Task: estimate the DFT-HSE06 result for wurtzite AlN with Zn on 25% of the cation sites and Ge on 25% of the cation sites (stress-free, one quasi-random Al24Zn12Ge12N48 cell).
Answer: κ⊥ (static, perpendicular to c, fixed strain) 9.04 and static relative permittivity εr along c at constant strain 10.01

Task: estimate the DFT-r2SCAN result for wurtzite-structure GaN with 16.7% of its cation sites occupied by La ((0001) epitaxial film, -1% biaxial strain, alloy modeled by one Ga40La8N48 SQS) (remark: not checked against measurements).
Answer: κ⊥ (static, perpendicular to c, fixed strain) 12.57 and static relative permittivity εr along c at constant strain 14.44

Q: What does DFT-HSE06 give for wurtzite AlN with Zn on 25% of the cation sites and Hf on 25% of the cation sites (stress-free, one quasi-random Al24Zn12Hf12N48 cell)?
A: The κ⊥ (static, perpendicular to c, fixed strain) is 10.16 and the static relative permittivity εr along c at constant strain is 16.70.

Q: What does DFT-PBEsol give for wurtzite-structure Al0.75Sc0.25N with 8.33% of its cation sites occupied by Y ((0001) epitaxial film, -1% biaxial strain, alloy modeled by one Al32Sc12Y4N48 SQS) (remark: not checked against measurements)?
A: The κ⊥ (static, perpendicular to c, fixed strain) is 10.16 and the static relative permittivity εr along c at constant strain is 13.53.

Task: estimate the r2SCAN+rVV10 result for wurtzite-structure Al0.67Sc0.33N with 6.25% anion-site occupancy by oxygen and 2.08% charge-compensating metal-site vacancies (stress-free, Al31Sc16N45O3 SQS supercell, one configuration).
Answer: κ⊥ (static, perpendicular to c, fixed strain) 9.23 and static relative permittivity εr along c at constant strain 12.67

Q: What does r2SCAN+rVV10 give for wurtzite Al0.75Sc0.25N with Zn on 12.5% of the cation sites and compensating vacancies on 4.17% of the N sites (stress-free, one quasi-random Al30Sc12Zn6N46 cell)?
A: The κ⊥ (static, perpendicular to c, fixed strain) is 9.62 and the static relative permittivity εr along c at constant strain is 13.70.

Task: estimate the DFT-PBEsol result for wurtzite AlN with 16.7% Mg and 16.7% Hf on the cation sublattice ((0001) epitaxial film, -2% biaxial strain, alloy modeled by one Al32Mg8Hf8N48 SQS) (remark: not checked against measurements).
Answer: κ⊥ (static, perpendicular to c, fixed strain) 9.33 and static relative permittivity εr along c at constant strain 11.69

Q: What does DFT-r2SCAN give for wurtzite-structure ZnO with 33.3% of its cation sites occupied by Mg ((0001) epitaxial film, -2% biaxial strain, alloy modeled by one Zn32Mg16O48 SQS) (remark: not checked against measurements)?
A: The κ⊥ (static, perpendicular to c, fixed strain) is 7.11 and the static relative permittivity εr along c at constant strain is 7.84.

Task: estimate the DFT-r2SCAN result for w-Zn0.67Mg0.33O with 4.17% Sc and 2.08% compensating vacancies on the cation sublattice (stress-free, Zn29Mg16Sc2O48 SQS supercell, one configuration) (remark: not checked against measurements).
Answer: κ⊥ (static, perpendicular to c, fixed strain) 7.32 and static relative permittivity εr along c at constant strain 10.32

Q: What does r2SCAN+rVV10 give for wurtzite-structure BeO with 16.7% of its cation sites occupied by Mg (stress-free, Be40Mg8O48 SQS supercell, one configuration) (remark: not checked against measurements)?
A: The κ⊥ (static, perpendicular to c, fixed strain) is 7.18, the static relative permittivity εr along c at constant strain is 8.45, the high-frequency relative permittivity ε∞ perpendicular to c is 2.94 and the εzz^∞ (z ∥ c) is 2.99.

Task: estimate the DFT-r2SCAN result for wurtzite-phase ZnO ((0001) thin film under 0% biaxial strain) (remark: not checked against measurements).
Answer: κ⊥ (static, perpendicular to c, fixed strain) 8.81 and static relative permittivity εr along c at constant strain 9.65

Q: What does DFT-PBEsol give for wurtzite ZnO with Be on 33.3% of the cation sites (stress-free, one quasi-random Zn32Be16O48 cell) (remark: not checked against measurements)?
A: The κ⊥ (static, perpendicular to c, fixed strain) is 9.55 and the static relative permittivity εr along c at constant strain is 10.26.

Task: estimate the DFT-r2SCAN result for wurtzite GaN with Mg on 16.7% of the cation sites and Si on 16.7% of the cation sites ((0001) film at +2% biaxial strain, one quasi-random Ga32Mg8Si8N48 cell) (remark: not checked against measurements).
Answer: κ⊥ (static, perpendicular to c, fixed strain) 10.32 and static relative permittivity εr along c at constant strain 10.79

Task: estimate the DFT-PBEsol result for wurtzite-type Al0.67Sc0.33N doped with titanium on 4.17% of the cation sites and carbon on 4.17% of the anion sites (stress-free, Al30Sc16Ti2C2N46 SQS supercell, one configuration).
Answer: κ⊥ (static, perpendicular to c, fixed strain) 10.55 and static relative permittivity εr along c at constant strain 15.26

Task: estimate the r2SCAN+rVV10 result for wurtzite GaN with 25% Mg and 25% Si on the cation sublattice (stress-free, Ga24Mg12Si12N48 SQS supercell, one configuration) (remark: not checked against measurements).
Answer: κ⊥ (static, perpendicular to c, fixed strain) 9.35 and static relative permittivity εr along c at constant strain 10.21

Q: What does DFT-r2SCAN give for wurtzite GaN with 25% Sr and 25% Ge on the cation sublattice (stress-free, Ga24Sr12Ge12N48 SQS supercell, one configuration) (remark: not checked against measurements; the gap is narrow, which makes responses unsure)?
A: The κ⊥ (static, perpendicular to c, fixed strain) is 12.99 and the static relative permittivity εr along c at constant strain is 14.05.